First-principles data

At the DFT (r2SCAN) level, Tl2SnO3 (space group Pnma) shows a valence-band separation Ev1 − Ev2 of 0.00 eV. At the DFT (r2SCAN) level, zirconium tetrafluoride (space group P21/c) shows a valence-band separation Ev1 − Ev2 of 0.00 eV. According to DFT (r2SCAN), magnesium cyanamide (space group R-3m) has a valence-band separation Ev1 − Ev2 of 0.00 eV. At the DFT (r2SCAN) level, Cs3AlO3 (space group P21/c) shows a valence-band separation Ev1 − Ev2 of 0.00 eV. According to DFT (r2SCAN), Na2Ga2SiS6 (space group Fdd2) has a valence-band separation Ev1 − Ev2 of 0.09 eV. According to r²SCAN+rVV10, Cs2RbAlSb2 (space group Ibam) has a valence-band separation Ev1 − Ev2 of 0.20 eV. According to DFT (r2SCAN), magnesium sesquicarbide (space group C2/m) has a valence-band separation Ev1 − Ev2 of 0.39 eV. According to r²SCAN+rVV10, Sr3In2Cl8 (space group C2/m) has a valence-band separation Ev1 − Ev2 of 0.16 eV. At the DFT (r2SCAN) level, AgInS2 (space group R-3m) shows a valence-band separation Ev1 − Ev2 of 0.08 eV. According to r²SCAN+rVV10, Ca6Sb3As (space group P21/c) has a valence-band separation Ev1 − Ev2 of 0.07 eV. At the r²SCAN+rVV10 level, C7H5Cl2O2Re (space group P21/m) shows a valence-band separation Ev1 − Ev2 of 0.00 eV. At the DFT (r2SCAN) level, RbBeVO4 (space group Pna21) shows a valence-band separation Ev1 − Ev2 of 0.00 eV. At the r²SCAN+rVV10 level, Sr4SnSe5 (space group I4) shows a valence-band separation Ev1 − Ev2 of 1.17 eV. At the DFT (r2SCAN) level, Cu4TiTe4 (space group I-42m) shows a valence-band separation Ev1 − Ev2 of 0.00 eV. According to DFT (r2SCAN), Rb2BaThO4 (space group P2/m) has a valence-band separation Ev1 − Ev2 of 0.17 eV. At the DFT (r2SCAN) level, CsNaOsO4 (space group I-4) shows a valence-band separation Ev1 − Ev2 of 2.10 eV. According to r²SCAN+rVV10, Cs3PrAc2Te6 (space group C2/m) has a valence-band separation Ev1 − Ev2 of 0.00 eV. According to DFT (r2SCAN), calcium tellurite (space group P21/c) has a valence-band separation Ev1 − Ev2 of 0.00 eV. According to DFT (r2SCAN), RbNa(SH)2 (space group I4/m) has a valence-band separation Ev1 − Ev2 of 0.18 eV. According to r²SCAN+rVV10, C22H18F4I2N2S2 (space group P-1) has a valence-band separation Ev1 − Ev2 of 0.00 eV. At the DFT (r2SCAN) level, CaAgVO4 (space group P21/m) shows a valence-band separation Ev1 − Ev2 of 0.00 eV. At the DFT (r2SCAN) level, CuScSeS (space group C2/m) shows a valence-band separation Ev1 − Ev2 of 0.04 eV. At the DFT (r2SCAN) level, SrDySi4N7 (space group P63mc) shows a valence-band separation Ev1 − Ev2 of 0.33 eV. At the DFT (r2SCAN) level, BaSm2PtO5 (space group P4/mbm) shows a valence-band separation Ev1 − Ev2 of 0.05 eV. At the DFT (r2SCAN) level, CaZn3Sn4O12 (space group Im-3) shows a valence-band separation Ev1 − Ev2 of 0.00 eV. According to r²SCAN+rVV10, Cs4V2S7 (space group C2/m) has a valence-band separation Ev1 − Ev2 of 0.19 eV. According to r²SCAN+rVV10, K2Sr3Br8 (space group C2/m) has a valence-band separation Ev1 − Ev2 of 0.00 eV. According to DFT (r2SCAN), La3AsO6 (space group Cmc21) has a valence-band separation Ev1 − Ev2 of 0.00 eV. According to r²SCAN+rVV10, BaCu2HfSe4 (space group I222) has a valence-band separation Ev1 − Ev2 of 1.18 eV. At the r²SCAN+rVV10 level, Cd2SnSiAs4 (space group I-4) shows a valence-band separation Ev1 − Ev2 of 0.03 eV. According to DFT (r2SCAN), BiScWO6 (space group P-31c) has a valence-band separation Ev1 − Ev2 of 1.18 eV. According to r²SCAN+rVV10, C16H10S2 (space group P-1) has a valence-band separation Ev1 − Ev2 of 0.01 eV.